Within HSE, the zinc aluminum tin antimonide ZnAl2SnSb4 (#121) is found to have a theoretical bandgap energy of 0.93 eV.

Within r²SCAN, the hafnium aluminum carbide HfAl4C4 (#166) is found to have a theoretical bandgap energy of 0.28 eV.